Simulation summary

Calculations on Ag7Br9 [Imm2] with HSEsol yield a largest atom-resolved magnetic moment of 0.07 μB and a saturation magnetization of 0.00 T.
With rev-vdW-DF2, we obtain for SCl8 [Cm] a cell volume per atom of 29.1 Å3/atom.
Calculations on BaLa4Bi4Te [I4/mmm] with r²SCAN yield a cell volume per atom of 38.2 Å3/atom.
With r²SCAN, we obtain for VW4GaB2 [I4/mcm] a shear modulus μ of 171 GPa and a Young modulus of 431 GPa.
Calculations on CuCdSi3As5 [P1] with r²SCAN yield a cell volume per atom of 21.9 Å3/atom.
With r²SCAN, we obtain for yttrium magnesium germanide (YMgGe) [P-62m] a theoretical VBM–CBM gap of 0.00 eV.
With r²SCAN, we obtain for strontium nickel manganese nitride (SrNiMnN2) [Pmmn] a magnetic moment of 0.00 μ_B/atom.
With r2SCAN+rVV10, we obtain for PbICl [P4/nmm] a theoretical Eg (direct) of 3.07 eV.
With r²SCAN, we obtain for Y2Co17 [P63/mmc] a density of 8.22 g cm⁻³, a decomposition energy ΔEd (compound minus competing phases) of -3 meV atom⁻¹, a crystal binding energy relative to isolated atoms of 4.73 eV atom⁻¹ and a total density of states (TDOS) at EF of 0.89 per eV per atom. Measurements on Y2Co17 (P63/mmc) find a density of 8.003 g/cm³ (Th2Ni17 type, X-ray density).
With r²SCAN, we obtain for sodium iron oxide (Na3FeO2) [P42/mnm] a theoretical Eg (direct) of 2.14 eV.
With r²SCAN, we obtain for Mn3Fe4Pt6Al7 [P4mm] a cell volume per atom of 13.8 Å3/atom.
With r²SCAN, we obtain for V2CN [R3m] a shear modulus μ of 205.4 GPa and a Young modulus of 507 GPa.
With r²SCAN, we obtain for ytterbium magnesium germanide (YbMgGe) [Pnma] a compression modulus of 56 GPa.
With r²SCAN, we obtain for NaReO4 [Cmcm] a ΔHf of -1.97 eV atom⁻¹. As measured, NaReO4 (I41/a) has a formation enthalpy of -249.4 kcal/mol (298 K).
With r2SCAN+rVV10, we obtain for Ba2MnNbO6 [I4/mmm] a magnetic moment of 0.00 μ_B/atom.
Calculations on CsMnO4 (cesium permanganate) [I41/amd] (spin polarization neglected) with r²SCAN yield a density of 3.64 g cm⁻³ and a crystal binding energy relative to isolated atoms of 4.14 eV atom⁻¹. In the lab, CsMnO4 (Pnma) shows a density of 3.6 g/cm³.
Calculations on ZnNi(CN)4 (zinc tetracyanonickelate) [P42/mcm] with r²SCAN yield a density of 2.13 g cm⁻³, a decomposition energy ΔEd (compound minus competing phases) of 239 meV atom⁻¹ and a crystal binding energy relative to isolated atoms of 5.41 eV atom⁻¹.
Calculations on Eu2PdSi3 [P6/mmm] with r²SCAN yield a density of 6.40 g cm⁻³, a decomposition energy ΔEd (compound minus competing phases) of -86 meV atom⁻¹, a crystal binding energy relative to isolated atoms of 4.55 eV atom⁻¹ and a total density of states (TDOS) at EF of 0.75 per eV per atom.
With GGA-PBE, we obtain for lanthanum iron silicide (LaFe3Si) [P4/nmm] a ΔHf of -0.29 eV atom⁻¹.
With GGA-PBE, we obtain for Ti2SF [P-6m2] a ΔHf of -1.53 eV atom⁻¹.
Calculations on magnesium copper silicide (Mg3Cu2Si) [P-3m1] with r²SCAN yield a ΔHf of 0.00 eV atom⁻¹.
Calculations on Cr2O5 [Pmmn] with r2SCAN+U yield a magnetic moment of 0.00 μ_B/atom.
With r2SCAN+rVV10, we obtain for intermetallic Li5AuBi2 [I-42d] a magnetic moment of 0.00 μ_B/atom.
Calculations on zinc beryllium nitride (ZnBe2N2) [R-3m] with r²SCAN yield a magnetic moment of 0.00 μ_B/atom.